Calculated properties

AgP₂BiS₆, Si atom occupying a P lattice site (site 1 of 2) in a sheet, 1 in 6 / r2SCAN meta-GGA (remark: doubtful: the moment doesn't fit the electron count, so bands are partly filled on this k-mesh) / total spin magnetic moment of the cell: 0.500 μ_B / maximum site-projected spin moment: 0.041 μ_B